Computed values

Within PBE, K2La2Zr3SnO12 (space group I4mm, no. 107) is found to have a theoretical density of 5.495 g/cm^3, a mean NN distance of 2.224 Å, a unit cell dimension a of 5.842 Å, a c of 16.65 Å, a mean nearest-neighbour (NN) distance of tin for a coordination number of 6 of 2.072 Å and a mean nearest-neighbour (NN) distance of zirconium for a coordination number of 6 of 2.089 Å.

Within PBEsol, a S substitutional on Cl in a sheet of YLuCl6 (1/24 substitution) is found to have a total magnetic moment per cell of 1 μ_B and a maximum local spin moment of 0.615 μ_B.

BC2N (space group Pmm2, no. 25) was studied in PBEsol, where its unit cell dimension a equals 2.525 Å, its lattice parameter b equals 2.550 Å and its c equals 3.627 Å.

Within LDA, the (100) surface of TaWMo (space group Fmm2) (4.7 Å film) is found to have a density of states N(E) averaged over approximately EF ± 0.2 eV of 1.397 states/eV per atom.

LaScGe2Si2 (space group P2, no. 3) was studied in PBEsol (remark: doubtful: it includes the strain energy of another functional's geometry), where its formation energy from the elements equals -0.49 eV atom⁻¹.

Zr2TiSiO8 (space group I-4m2, no. 119) was studied in MACE-MPA-0 (machine-learned potential), where its B0 equals 194 GPa.

Within PBE, a neutral vacancy on the Mn sublattice (site 1 of 2) in CaMn2O4 (space group C2/c, no. 15) (28 atoms/cell) is found to have a mean outward NN displacement Δr around the defect of 0.425 Å and a displacement d_max of the most displaced host atom of 1.311 Å.

Within PET-OMat-S+D3(BJ) (machine-learned potential), Hg2Mg3Zn3S4Se4 (space group P1) is found to have an arithmetic mean of the Voigt and Reuss shear moduli of 19.28 GPa, a VRH Young's modulus of 52.08 GPa, a highest Gamma-point phonon wavenumber of the calculated cell of 363.7 cm-1, an energy relative to the composition-weighted average of HgZn3S2Se2 and HgMg3S2Se2 in their Cm forms of 6.095 meV atom⁻¹, a VRH Poisson's ratio of 0.350 and an aggregate compressional wave velocity VP of 4.139 km/s.

Within LDA, the (110) surface of Ti2AgIn (space group P4mm) (9.3 Å film) is found to have a work function φ of 4.36 eV.

Within PBE+D3(BJ), Ta2SeS4 (space group C2/m, no. 12) is found to have a volume per atom of 20.0 Å³/atom.

Within PBEsol, W3MoO12 (space group P4mm, no. 99) is found to have a formation energy from the elements of -2.13 eV atom⁻¹.

Within HSE06, a nanosheet of tetradymite-type Sb2SeTe2 (layer count 1) is found to have an ionization potential of 5.12 eV.

The (0 1 0) facet of CdZn2O3 (space group Imm2, no. 44) (t_film = 20.0 Å) was studied in PBEsol, where its ionization potential equals 6.12 eV.

The (0 1 0) facet of HfZrNbN3 (space group Imm2, no. 44) (t_film = 9.0 Å) was studied in PET-OMAD-S (machine-learned potential), where its surface energy γ equals 1.34 J/m^2.

Within r²SCAN, the (11-20) facet of TiMo3C2N2 (space group P-3m1, no. 164) (t_film = 4.3 Å) is found to have a work function φ of 3.86 eV.

Within PBE+D3(BJ), a nanosheet of HfSe2 (space group P6_3/mmc, no. 194) (layer count 4) is found to have a mean NN distance of 2.687 Å, an out-of-plane distance between the outermost atoms of 22.59 Å and an avg. interlayer spacing of 6.410 Å.

Within PBE, SnCSi6 (space group R3m) is found to have a density of states N(E) averaged over approximately EF ± 0.4 eV of 0.134 states/eV per atom.

Sn3Si2GeO12 (space group P2, no. 3) was studied in PBE (remark: doubtful), where its directionally averaged hole effective mass (harmonic mean) equals 5.203 mₑ.

The (0 1 0) facet of MgSiP2 (space group Pna2_1, no. 33) (t_film = 4.0 Å) was studied in PBEsol (remark: doubtful: it includes the strain energy of another functional's geometry), where its surface energy γ equals 0.70 J/m^2.

Within PET-OMat-S (machine-learned potential), a neutral interstitial Cu atom in SiGe (space group P3m1, no. 156) (supercell of 32 atoms, under germanium-rich conditions) is found to have an energy of formation of 1.52 eV.

Within r²SCAN, a neutral vacancy on the Fe sublattice in L10 NiFe (32 atoms/cell) is found to have a mean outward NN displacement Δr around the defect of -0.046 Å and a displacement d_max of the most displaced host atom of 0.115 Å.

Within PBEsol, the (0 1 0) facet of MgIn2 (space group C2/m, no. 12) (t_film = 4.3 Å) is found to have a density of states N(E) averaged over approximately EF ± 0.2 eV of 0.693 states/eV per atom.

Within PBE, the (10-10) facet of NiAl (space group R-3m, no. 166) (t_film = 4.7 Å) is found to have a density of states N(E) averaged over approximately EF ± 0.2 eV of 0.624 states/eV per atom.

GeSSe (space group Cc) was studied in PBEsol, where its formation energy from the elements equals -0.28 eV atom⁻¹.